Computed values

crystal; symmetry; theory; result
Ba2YbTaO6; R-3, no. 148; r²SCAN shifted to the HSE06 gap; "energy at which direct absorption first reaches 1 per micrometre 5.03 eV; calculated absorption onset energy minus bandgap 0.10 eV; energy at which direct absorption first reaches 10 per micrometre 5.10 eV; direct absorption coefficient at 589 nm 0.00 per μm; ideal PCE at 0.5 μm absorber thickness (direct transitions only) 0.0 %"
KPbFeOF6; P2_1/m, no. 11; r²SCAN+U shifted to the HSE06 gap; "energy at which direct absorption first reaches 1 per micrometre 4.22 eV; calculated absorption onset energy minus bandgap 0.08 eV; energy at which direct absorption first reaches 10 per micrometre 5.56 eV; direct absorption coefficient at 589 nm 0.00 per μm; ideal PCE at 0.5 μm absorber thickness (direct transitions only) 0.0 %"
KF5; P-1, no. 2; r²SCAN shifted to the HSE06 gap; "energy at which direct absorption first reaches 1 per micrometre 4.16 eV; calculated absorption onset energy minus bandgap 0.02 eV; energy at which direct absorption first reaches 10 per micrometre 4.41 eV; direct absorption coefficient at 589 nm 0.00 per μm; ideal PCE at 0.5 μm absorber thickness (direct transitions only) 0.0 %"
BiCm3O3; C2/m, no. 12; r²SCAN shifted to the HSE06 gap; energy at which direct absorption first reaches 1 per micrometre 0.76 eV